{"compound": "FePtGa2(110)", "space_group": "P4/mmm, tetragonal", "system": "4.2 Å thick film", "method": "DFT-LDA", "remark": "doubtful", "DOS near EF (about ±0.2 eV) [states/eV per atom]": 1.554}
{"compound": "RuIr2NiAl4(10-10)", "space_group": "R-3m, rhombohedral", "system": "4.8 Å thick film", "method": "SevenNet-0 (machine-learned potential)", "E_surf [J/m²]": 2.07}